| formula | system | functional | result |
|---|---|---|---|
| product adduct in the gas-phase ligand-exchange reaction of TaF5 with AlH3 to give TaHF4 and AlH2F | singlet state | ωB97X-D3(BJ) | Ta–F separation for the bond that undergoes scission in the reaction 2.11 angstrom; Mayer bond order (MBO) of the Ta–F bond cleaved during the reaction 0.45; Al–H separation for the bond that undergoes scission in the reaction 4.07 angstrom; Mayer bond order (MBO) of the Al–H bond cleaved during the reaction 0.00; d(Ta–H) for the bond formed by the reaction 1.75 angstrom; Mayer bond order (MBO) of the Ta–H bond created during the reaction 0.99 |
| exchange reaction TaF5(g) + TiCl4(g) → TaClF4(g) + TiCl3F(g) | - | ωB97X-D3(BJ) | length of the first reactant's tantalum–fluorine bond undergoing reaction 1.85 angstrom; Mayer bond order in reactant 1 of the Ta–F bond involved in the reaction 1.07; Hirshfeld charge q_Ta in reactant 1 1.04 e; bond distance d(Ti–Cl) (reactant 2, reacting bond) 2.16 angstrom; Mayer bond order (MBO) of the reactive Ti–Cl bond in the second reactant 1.20; q_Hirshfeld(Ti) in reactant 2 0.42 e |
| reaction in which gaseous TaF5 and Al(N(CH3)2)3 swap ligands to produce gaseous Ta(N(CH3)2)F4 and Al(N(CH3)2)2F | - | ωB97X-D3(BJ) | length of the first reactant's tantalum–fluorine bond undergoing reaction 1.85 angstrom; Mayer bond order in reactant 1 of the Ta–F bond involved in the reaction 1.07; Hirshfeld charge q_Ta in reactant 1 1.04 e; bond distance d(Al–N) (reactant 2, reacting bond) 1.78 angstrom; Mayer bond order (MBO) of the reactive Al–N bond in the second reactant 1.11; q_Hirshfeld(Al) in reactant 2 0.58 e |
| the gas-phase protolysis TaF5 + HI → TaF4I + HF | - | ωB97X-D3(BJ) | length of the first reactant's tantalum–fluorine bond undergoing reaction 1.85 angstrom; Mayer bond order in reactant 1 of the Ta–F bond involved in the reaction 1.07; Hirshfeld charge q_Ta in reactant 1 1.04 e; bond distance d(H–I) (reactant 2, reacting bond) 1.61 angstrom; Mayer bond order (MBO) of the reactive H–I bond in the second reactant 0.99 |
| gas-phase ligand-exchange intermediate (reactants TaF5 + AlI3, products TaF4I + AlFI2) | singlet state, after bond formation but before bond cleavage | ωB97X-D3(BJ) | Ta–F separation for the bond that undergoes scission in the reaction 2.09 angstrom; Mayer bond order (MBO) of the Ta–F bond cleaved during the reaction 0.45; Al–I separation for the bond that undergoes scission in the reaction 2.60 angstrom; Mayer bond order (MBO) of the Al–I bond cleaved during the reaction 0.69; d(Ta–I) for the bond formed by the reaction 2.86 angstrom; Mayer bond order (MBO) of the Ta–I bond created during the reaction 0.66 |
| gaseous TaF3Cl | name: chlorotrifluorotantalum | ωB97X-D3(BJ) | r(Ta-F) (center to ligand) 1.869 angstrom; distance between Ta and Cl 2.289 angstrom; smallest ∠(Cl–Ta–F) 99 degrees; largest ∠Cl–Ta–F 134 degrees; minimum bond angle θ(F–Ta–F) 97 degrees; largest F–Ta–F bond angle 138 degrees |
| saddle point for the gas-phase TaF5 + HCOOH → Ta(HCOO)F4 + HF protonolysis reaction | singlet PES | ωB97X-D3(BJ) | length of the breaking Ta–F bond 2.30 angstrom; Mayer bond order for the Ta-F bond being cleaved 0.31; length of the breaking H–O bond 1.56 angstrom; Mayer bond order for the H-O bond being cleaved 0.09; r_Ta–O (forming bond) 2.13 angstrom; Mayer bond order of the forming Ta-O bond 0.84 |
| complex formed between TaF5 and CH3 prior to the gas-phase abstraction yielding TaF4 and CH3F | total electron spin 1/2 | ωB97X-D3(BJ) | Ta–F separation for the bond that undergoes scission in the reaction 1.88 angstrom; Mayer bond order (MBO) of the Ta–F bond cleaved during the reaction 1.03; d(C–F) for the bond formed by the reaction 2.96 angstrom; Mayer bond order (MBO) of the C–F bond created during the reaction 0.00 |
| exchange reaction TaF5(g) + BH3(g) → TaHF4(g) + BH2F(g) | - | ωB97X-D3(BJ) | length of the first reactant's tantalum–fluorine bond undergoing reaction 1.85 angstrom; Mayer bond order in reactant 1 of the Ta–F bond involved in the reaction 1.07; Hirshfeld charge q_Ta in reactant 1 1.04 e; bond distance d(B–H) (reactant 2, reacting bond) 1.20 angstrom; Mayer bond order (MBO) of the reactive B–H bond in the second reactant 0.98; q_Hirshfeld(B) in reactant 2 0.18 e |
| gaseous TaFCl4⁺ | doublet, cation of: tetrachlorofluorotantalum | ωB97X-D3(BJ) | distance between Ta and F 1.826 angstrom; shortest centre–ligand Ta–Cl bond distance 2.203 angstrom; longest center-to-ligand Ta–Cl distance 2.411 angstrom; minimum bond angle θ(Cl–Ta–Cl) 64 degrees; largest Cl–Ta–Cl bond angle 125 degrees; smallest ∠(Cl–Ta–F) 86 degrees |
| gaseous TaF2Cl2 | name: dichlorodifluorotantalum | ωB97X-D3(BJ) | r(Ta-F) (center to ligand) 1.866 angstrom; r(Ta-Cl) (center to ligand) 2.284 angstrom; Cl–Ta–Cl interatomic angle 127 degrees; angle subtended at Ta by Cl and F 100 degrees; F–Ta–F interatomic angle 135 degrees |
| transition state for the gas-phase ligand-exchange reaction TaF5 + SiH2Cl2 → TaHF4 + SiHCl2F | singlet PES | ωB97X-D3(BJ) | length of the breaking Ta–F bond 2.10 angstrom; Mayer bond order for the Ta-F bond being cleaved 0.44; length of the breaking Si–H bond 1.66 angstrom; Mayer bond order for the Si-H bond being cleaved 0.50; r_Ta–H (forming bond) 1.90 angstrom; Mayer bond order of the forming Ta-H bond 0.45 |